Simulation summary

Crystal  System  Method  Remark  Result
initially unpassivated molybdenum (100) surface with bromine adsorbed to an areal density of 15.2 atoms/nm²  cell area 0.79 nm²  r²SCAN+rVV10  a rebuilt layer, which a real surface needn't reach; from a provisional projection; r2SCAN+rVV10's magnetism here may be an artefact  back-bond strength as mean ICOHP before modification, Mo–Mo bonds that stay intact at surface Mo bonding to 3 added Br -2.24 eV; post-modification mean ICOHP of surviving Mo-Mo back bonds at surface Mo bonded to 3 added Br -1.93 eV
HF-modified α-MoO3(010) (7.0 molecules/nm² adsorbed on the bare surface)  cell area 1.29 nm²  r²SCAN+rVV10  a rebuilt layer, which a real surface needn't reach; from a provisional projection; the slab may be too thin  mean ICOHP of the intact O–Mo back bonds before modification, for surface O bonded to 1 H of the added atoms -5.21 eV; average O-Mo back-bond ICOHP after surface modification (unbroken bonds, surface O with 1 added H) -5.04 eV